Computed values

H2S on α-SiO2(0001) (quartz) with 9.7 F/nm², adsorbed as the whole molecule, 0.70 per square nanometre by r2SCAN+rVV10 → energy cost of deforming the surface to its adsorbed geometry 0.02 eV, ΔE_def of the adsorbate 0.00 eV, ΔE_int of the deformed adsorbate and slab -0.25 eV, nonlocal dispersion component of E_ads -0.11 eV, change in zero-point energy upon adsorption 0.04 eV, highest harmonic ν̃ of the adsorbate 2720 cm^-1